We ran RPBE on diffusion of B through the fcc Ir lattice (remark: the same calculation in r2SCAN missed its lab check) and found that its Q = E_f + E_m (E_f = 0 if no defect must form) is 2.26 eV.

We ran HSE06 ΔSCF on r2SCAN geometries on a Ga atom (with a share of the trapped electrons; neighbours O at 1.85, 1.92 and 2.00 Å; nearest metal Ga at 2.46 Å; 3.93 Å from the defect) at interstitial H (charge -1; as a hydroxyl; nearest metals In at 2.5 Å, In at 2.5 Å, Ga at 2.5 Å, Ga at 2.6 Å and In at 2.6 Å) in a-In-Ga-O (cation ratio In:Ga = 1:2) (remark: not checked against measurements; a learned potential made the glass; metals trap two of the electrons, and in HSE06 such forms are almost never as stable as charge +1; without the cell's charged background, about 0.2 eV higher per unit of positive charge) and found that its gallium 2p core-level binding energy minus its mean value in the film without defects is -0.61 eV.

When cyclo[CCHCHCHCH] adsorbed on Si-terminated PtSi(011) (axes b < a < c) precovered with 12.7 Pt per nm² (supercell area of 1.58 nm²) is calculated with rev-vdW-DF2 (remark: the surface itself rearranges; the layer rearranges into a lower form than its reference; an adsorbed state may be short-lived; the layer is metastable), the d_min(C–Pt), adsorbate C to surface Pt is 2.07 Å, the longest carbon-carbon bond length in the adsorbate is 1.49 Å and the max. C-H bond length (adsorbate) is 1.10 Å.

When interstitial F at the (114)[1-10] symmetric tilt grain boundary in C11b WSi2 (A = 0.82 nm² per solute) is calculated with PBEsol (remark: not checked against measurements; on the faces it's nearly two separate defects), the solute-induced change in the work of separation per solute atom in the Rice-Wang model, solute staying where cleavage leaves it (negative = embrittling) is -3.47 eV.

We ran HISS on a Se vacancy with added 2 H near the interface of amorphous Al2O3 on monolayer WSe2 (1.6 Å into the monolayer WSe2 from interface 1) (remark: one site in one model; shallow levels aren't counted; includes a wider rearrangement of the stack) and found that its lowest-energy charge state when the Fermi level lies at the monolayer WSe2 valence-band edge is 2 e and its equilibrium charge state (E_F at the 1L-WSe2 CBM) is -2 e.

When the reaction Si-O + HBr → Si-Br + H-O of one molecule with one Si-O bond in amorphous SiOCN (hydrogen content 11 at.%, cell composition Si40O40N18C10H14) (single representative site, bond length 1.61 Å, bond angle 152° at the leaving O, nearest neighbors 2 O, 1 N and 1 C for the attacked Si and 2 Si for the leaving O) is calculated with transition-state theory on r2SCAN+rVV10 (remark: not checked against measurements; the glass is a bond-switching model; may be several orders of magnitude too high; the attacked bond doesn't fully break; no tunnelling or back reaction), the intrinsic rate constant at 25 °C with the molecule in place at the bond (log10 of the value in s⁻¹) is -28.8 and the log10 of the number of reactions per bond per second at 25 °C when equilibrated with the gas at 1 bar is -28.8.

We ran LC-ωPBE-D3(BJ)/SMD//B3LYP-D4 on OH⁻-mediated Ge–Si bond scission in the SiGe model cluster GeH2(SiH3)-SiH3 in water (1 M etchant, +4 explicit H2O, direct reaction, no adduct formed) (remark: this method missed its lab check; the change with temperature is unreliable; ωB97M-V's barriers for Ge and SiGe are far above those from measured etch rates) and found that its log₁₀(k_TST/s⁻¹) per bond (80 °C, [etchant] = 1 M) is -7.8.

When B incorporated on the Si sublattice complexed with N incorporated on the O sublattice (BSi–NO) in hafnon (hafnium silicate) (charge -1, spin 1/2, about Cs symmetry, nucleus: B with 3 O at 1.50 to 1.51 Å and 1 N at 1.55 Å, part of the defect, 1.55 Å from the atom with the most spin) is calculated with PBEsol on HSE06 geometries, the isotropic ¹¹B hyperfine coupling constant is -19.1 MHz, the b(¹¹B) (A∥ = a + 2b) is 2.78 MHz, the C_Q(¹¹B) is -0.63 MHz and the net spin within the atom's Voronoi cell is 0.001 electrons.

We ran rev-vdW-DF2 on B(ads) on Ru(0001) predosed with B to 23.9 atoms per nm² (supercell area of 1.59 nm²) (remark: the search may have missed a lower arrangement of the layer) and found that its total net Bader charge summed over the adsorbate atoms is -0.04 e, its Δφ on adsorption is -0.05 eV and its ω_max of the adsorbate (harmonic) is 757 cm^-1.

When Co incorporated on the In sublattice (CoIn) in cubic indium arsenide (space group #216) (charge state -1, 3 unpaired electrons, free-carrier scattering neglected, defect concentration 1 × 10²⁰ cm⁻³, T = 300 K, RTA) is calculated with PBEsol (partly with r2SCAN force constants) + T-matrix and Boltzmann transport (remark: the same calculation in r2SCAN missed its lab check on dopants that give free carriers; the defect's scattering is probably a little low; leaves out scattering by the defect's spin or reorientation; the host's gap nearly or wholly closes in this functional), the cut-off frequency below which phonon modes account for 50% of the lattice heat conduction is 0.93 THz and the phonon MFP at 50% thermal conductivity accumulation is 350 nm.

When solid Bi(C8H18PS2)3 (C8H18PS2 has SMILES CC(C)CP(=S)([S-])CC(C)C) (4 formula units per primitive cell of the P21/c molecular crystal) is calculated with r2SCAN-D4//rev-vdW-DF2 (remark: the same calculation in rev-vdW-DF2 missed its lab check on differences between like compounds), the electronic sublimation energy (no vibrational corrections) is 172.8 kJ/mol, the sublimation enthalpy at 298 K from the static energy with a −2RT correction is 167.8 kJ/mol and the D4 London dispersion contribution to the sublimation energy (no vibrations) is 125.2 kJ/mol.

When cyclo[C(CH3)(O)CHCHCHCH]* + O* → cyclo[C(CH3)(O)CHCCHCH]* + OH* on Rh(100) is calculated with RPBE//rev-vdW-DF2, the barrier height from the separately adsorbed reactants is 1.53 eV.